When the reaction Ru(dmbd)(CO)2* + H2 → RuH(dmbd)(CO)2* + H* (with that H on an atom that held the fragment) on amorphous MoO3 with 4.1 OH per nm² (a model of molybdenum's native oxide), carrying the product of Ru(dmbd)(CO)3 → Ru(dmbd)(CO)2* + CO (1.46 nm² cell, gas at 10 Pa) is calculated with transition-state theory on r2SCAN+rVV10 (remark: not checked against measurements; a structure isn't fully relaxed; from a constrained structure, not a true saddle; its electronic state is in doubt; one patch of a glass that a learned potential made; the adsorbed and transition states count from slightly different forms of the surface; the precursor's own reaction is doubtful; the reference surface relaxed to a lower form; with estimated vibrations), the log10(r_fwd / s⁻¹) per site at 250 °C, reverse reaction neglected is -3.0.
When the reaction Mo(PhEt)(PhEt·H)* + H2 → MoH(PhEt)* + PhEt·H2 on methylated amorphous SiO2 (a model of SiOCH), with 2.8 Si-CH3 and 1.4 OH per nm², carrying the product of O-H* + Mo(PhEt)2 → O-Mo(PhEt)(PhEt·H)* (1.45 nm² surface unit cell, gas-phase pressure of 10 Pa) is calculated with transition-state theory on ωB97M-V//r2SCAN+rVV10 (remark: not checked against measurements; a lower path may exist; one patch of a glass that a learned potential made; the precursor's own reaction is doubtful; the slab may have a lower form), the log10(r_net / s⁻¹) per site at 150 °C, competing reactions neglected is -11.5, the log10(r_net / s⁻¹) per site at 250 °C, competing reactions neglected is -8.8, the log10(r_net / s⁻¹) per site at 350 °C, competing reactions neglected is -7.0 and the log10(r_net / s⁻¹) per site at 450 °C, competing reactions neglected is -5.7.
We ran rev-vdW-DF2//r2SCAN+rVV10 on the reaction Ru(tmm)(CO)3 → C7H5O3Ru* + H* (by C-H scission, on the surface's metal atoms; Ru(tmm)(CO)3 = tricarbonyl(trimethylenemethane)ruthenium) on W(110) + (2×1)-O(3-fold hollow) at θ = 1/2 (simulation cell cross-section 1.13 nm²) (remark: r2SCAN+rVV10 missed its lab check on barriers; a bond of the adsorbed molecule is much longer than in the gas; a lower, reacted state exists; a structure isn't fully relaxed; the saddle may be that of another motion) and found that its reaction barrier from the adsorbed state is 0.99 eV.
We ran transition-state theory on rev-vdW-DF2//r2SCAN+rVV10 on the reaction Ru(cymene)(chd) → C16H21Ru* + H* (by C-H scission, and then H2O leaves to the gas, taking the surface's OH with it; Ru(cymene)(chd) = (1,3-cyclohexadiene)(p-cymene)ruthenium) on native cobalt oxide, modelled as wurtzite CoO(0001) with 5.7 bridging OH/nm² (1.40 nm² surface unit cell, gas-phase pressure of 10 Pa) (remark: not checked against measurements; this method nearly closes the oxide's gap; with estimated vibrations) and found that its −k_B d ln k_des/d(1/T) of the gaseous product at 250 °C is 0.79 eV and its 250 °C desorption rate constant of the gaseous product, as log10(k/s⁻¹) is 9.9.
When the reaction [C4H10O3Si]H* + Hf(NMe2)4 → [C4H10O3Si]Hf(NMe2)3* + HNMe2 (Hf(NMe2)4 = tetrakis(dimethylamido)hafnium) at a full inhibitor layer of butyltrihydroxysilane (bound by Si(nBu)(OH)3 + OH* → SiC4H11O3* + H2O; 4.2 per nm²) on amorphous HfO2 with 6.7 OH per nm² (1.19 nm² cell, gas at 10 Pa) is calculated with transition-state theory on HSE06-D3(BJ)//r2SCAN+rVV10 (remark: not checked against measurements; one patch of a glass that a learned potential made; the reference layer relaxed to a lower form; with estimated vibrations), the log10(r_net / s⁻¹) per site at 150 °C, competing reactions neglected is -2.5, the log10(r_net / s⁻¹) per site at 250 °C, competing reactions neglected is -3.2 and the log10(r_net / s⁻¹) per site at 350 °C, competing reactions neglected is -3.6.
When the reaction Ru(chd)(CO)3 → Ru(chd)(CO)2* + CO* (Ru(chd)(CO)3 = tricarbonyl(1,3-cyclohexadiene)ruthenium) on clean distorted cubic-phase TaN(100) (1.54 nm² surface unit cell, gas-phase pressure of 10 Pa) is calculated with transition-state theory on rev-vdW-DF2//r2SCAN+rVV10 (remark: this method missed its lab check on sticking probabilities; a structure isn't fully relaxed; its electronic state is in doubt; the ideal slab's distortion is peculiar to this cell; the saddle may be that of another motion), the lg(k/s⁻¹) for the reaction starting from the adsorbed state, 250 °C is 6.8.
When the reaction MoO2Cl2 → MoO2Cl* + Cl* at a full inhibitor layer of CF3C2H4SH (bound by CF3C2H4SH → C3H4SF3* + ½ H2; 5.9 per nm²) on clean Mo(110) (1.54 nm² surface unit cell, gas-phase pressure of 10 Pa) is calculated with transition-state theory on optB88-vdW//r2SCAN+rVV10 (remark: not checked against measurements; from a constrained structure, not a true saddle; the inhibitors move aside, over an unknown barrier; the rate leaves out the wait in a deeper state, so may be far too fast; the top may be a constrained point on the way into the layer; with estimated vibrations), the log10 of the backward rate constant (s⁻¹) at 400 °C is -22.7 and the log10 of the reactive sticking coefficient at 400 °C is -27.7.
We ran transition-state theory on rev-vdW-DF2//r2SCAN+rVV10 on tetraisopropoxohafnium adsorbed on silicon (100) surface, 2×1 dimer reconstruction, with one hydrogen atom on each dimer atom (simulation cell cross-section 2.36 nm²) (remark: not checked against measurements) and found that its log10 of the rate coefficient for molecular desorption in s⁻¹ at 150 °C is 11.8.
We ran transition-state theory on r2SCAN+rVV10 on the reaction Si-H* + MoO2Cl2 → Si-(MoO2Cl2·H)* on Si0.5Ge0.5(100)-(2×1):H (1 H per dimer atom) (1.22 nm² surface unit cell, gas-phase pressure of 10 Pa) (remark: this method missed its lab check on sticking probabilities; one random arrangement of the alloy; the product can fall back, so it assumes a further step that takes 1 s; with estimated vibrations) and found that its log10(r_net / s⁻¹) per site at 150 °C, competing reactions neglected is -6.1, its log10(r_net / s⁻¹) per site at 250 °C, competing reactions neglected is -7.6, its log10(r_net / s⁻¹) per site at 350 °C, competing reactions neglected is -8.5 and its log10(r_net / s⁻¹) per site at 450 °C, competing reactions neglected is -9.2.
We ran r2SCAN+rVV10 on the reaction CoCp2 → C10H9Co* + H* (by C-H scission; CoCp2 = bis(cyclopentadienyl)cobalt) at a full inhibitor layer of butanethiol (bound by BuSH → C4H9S* + ½ H2; 6.1 per nm²), less one molecule per cell, on clean Co(0001) (simulation cell cross-section 1.47 nm²) (remark: not checked against measurements) and found that its ΔE_rxn (separated reactants → adsorbed products) is 0.42 eV.
When the reaction Ru(dmpd)* + H2 → RuH(dmpd)* + H* (with that H on an atom that held the fragment) on Cu2O(100) with 5.6 bridging OH per nm² (a model of copper's native oxide), carrying the product of O-H* + Ru(dmpd)2 → O-Ru(dmpd)* + Hdmpd (simulation cell cross-section 1.43 nm²) is calculated with rev-vdW-DF2//r2SCAN+rVV10 (remark: not checked against measurements; the precursor's own reaction is doubtful; the reference surface relaxed to a lower form), the reaction energy from the separated reactants to the adsorbed products, with the surface annealed is -0.22 eV.
When the reaction Ir(MeCp)(chd) → Ir(chd)* + MeCp* (Ir(MeCp)(chd) = (1,3-cyclohexadiene)(methylcyclopentadienyl)iridium) on clean Ru(0001) (simulation cell cross-section 1.01 nm²) is calculated with r2SCAN+rVV10 (remark: this method missed its lab check on barriers; a higher saddle may lie on the way; crowded by its periodic images), the E_TS relative to the separated reactants is -3.39 eV.
We ran r2SCAN+rVV10 on the reaction Ir(MeCp)(chd) → C12H14Ir* + H* (by C-H scission; Ir(MeCp)(chd) = (1,3-cyclohexadiene)(methylcyclopentadienyl)iridium) on bare Cu(111) (0.88 nm² cell) and found that its C–H separation at the saddle point for the bond that breaks is 1.73 Å and its lower limit of the transition-state imaginary frequency is 927 cm-1.
When the reaction HfCp(NMe2)3 → Hf(NMe2)3* + C5H5* (HfCp(NMe2)3 = (cyclopentadienyl)tris(dimethylamido)hafnium) on bare TiC(100) (1.21 nm² cell, gas at 10 Pa) is calculated with transition-state theory on rev-vdW-DF2//r2SCAN+rVV10 (remark: this method missed its lab check on sticking probabilities; a higher saddle may lie on the way; a structure isn't fully relaxed; the saddle covers only part of the step; with estimated vibrations), the lg(k/s⁻¹) for the reaction starting from the adsorbed state, 250 °C is 2.6.
When the reaction C2F3O2* → CF3* + CO2 at a full inhibitor layer of CF3COOH (bound by CF3COOH → C2O2F3* + ½ H2; 5.6 per nm²) on clean TiN(100) surface (simulation cell cross-section 1.78 nm²) is calculated with optB88-vdW//r2SCAN+rVV10 (remark: r2SCAN+rVV10 missed its lab check on layers' densities and losses; a higher saddle may lie on the way), the activation barrier is 2.80 eV.
We ran transition-state theory on optB88-vdW//r2SCAN+rVV10 on methoxo(methyl)bis(methylcyclopentadienyl)hafnium adsorbed on (0001) face of 4H-SiC with a single OH on every outermost silicon (simulation cell cross-section 0.98 nm²) (remark: not checked against measurements; on the hexagonally stacked one of this polytype's two terraces) and found that its Arrhenius E_des for intact molecular desorption at 250 °C is 0.91 eV, its log10 of the rate coefficient for molecular desorption in s⁻¹ at 150 °C is 7.8, its log10 of the rate coefficient for molecular desorption in s⁻¹ at 250 °C is 9.9, its log10 of the rate coefficient for molecular desorption in s⁻¹ at 350 °C is 11.3 and its log10 of the rate coefficient for molecular desorption in s⁻¹ at 450 °C is 12.3.